Pt(110) contact on β-Ga2O3(100) with Ga replaced by Mg at the interface, incorporated dose: 1.89x10^14 at/cm2 / DFT-HSE06 (remark: a lone dopant may differ; an idealized interface; the same calculation in r2SCAN failed its lab check on Si and Ge) / electron barrier 1.79 eV / hole barrier 2.40 eV
I41/amd Sn(100) on Imma Zn2SnO4(001) [spinel (100)] / r2SCAN+rVV10 with HSE06 band edges (remark: this method failed a lab check: a barrier's change between two metals on one substrate) / electron barrier 0.08 eV / hole barrier 2.73 eV
MoN(10−11)–Ag(001) interface / r2SCAN+rVV10 / work of separation 2.03 J/m² / work of adhesion (at most twice the metal's surface energy) 2.03 J/m² / contact angle 56 degrees / spacing 2.09 Å
cubic RuSi(100)/orthorhombic CaSO4(010) junction / r2SCAN+rVV10 with HSE06 band edges / valence offset (film less substrate) 4.23 eV / conduction offset (film less substrate) -3.29 eV
Pt2Ge/Si(111) stack / DFT-r2SCAN / interface energy -1.56 J/m²
tetragonal ZrH2(101) grown on tetragonal Ba4As2O(101) / r2SCAN+rVV10 (remark: this method failed a lab check: work of separation) / work of separation 0.86 J/m²
MoSe2/In2Se3-oct bilayer / r2SCAN+rVV10 / binding energy 15.41 meV/Å² / spacing 3.461 Å / interface dipole -0.175 eV
hexagonal Pd2Ge(11-21) grown on hexagonal Hf(10-11) / r2SCAN+rVV10 / work of separation 3.96 J/m² / shortest distance across 2.67 Å / contact potential 0.94 eV